Computed values

According to hybrid DFT (HSE06), BaPbAu2As2 [P-3m1, #164] (on the lattice of BaCaAu2As2) has a calculated energy gap of 0.00 eV.
At the DFT (PBEsol) level, Ni5Cu7 [P3m1] shows an a of 2.483 Å, a lattice constant c of 24.51 Å, a theoretical density of 9.368 g/cm³, an avg. NN distance rNN of 2.468 Å, a d_min(Ni–first shell) of 2.437 Å and a longest Ni bond length in the first coordination shell of 2.497 Å.
At the DFT-LDA level, Sr8Ir4Fe3Co [R3m] shows a magnetic moment of 0.58 Bohr magnetons per atom.
At the DFT (r2SCAN) level, ZrTa3Pt2Ge4 [Cm, #8] (+1% uniaxial strain along [001], other dimensions held) shows a density of states within about 0.2 eV of the Fermi energy of 0.345 states/eV per atom, a strain energy of 1.250 meV/atom and a σ (uniaxial, tension positive) of 2.418 GPa.
According to r²SCAN+rVV10, In5AlP3Sb3 [Amm2, #38] has a density of states within about 0.4 eV of the Fermi energy of 0.341 states/eV per atom.
At the DFT (PBEsol) level, β-Al2TiO5 [Cmcm, #63] (+1% uniaxial strain along [001]) shows an electron effective mass of 2.38 m_e.
Measurements on GeS (amorphous) find a density of 3.31 g/cm³ (freshly precipitated powder). At the r²SCAN+D3(BJ) level, GeS [Imma] shows an a of 3.421 Å, a b-axis lattice constant of 4.128 Å, a lattice constant c of 14.71 Å, a theoretical density of 3.349 g/cm³, an avg. NN distance rNN of 2.235 Å and a d_min(Ge–first shell) of 2.235 Å.
At the hybrid DFT (HSE06) level, Sc6IrCo5 [Cmmm, #65] (+3% uniaxial strain along [001]) shows a density of states within about 0.4 eV of the Fermi energy of 0.324 states/eV per atom, a spin polarization around the Fermi energy of -5.11 % and a highest spin magnetic moment among all atomic sites of 1.381 Bohr magnetons.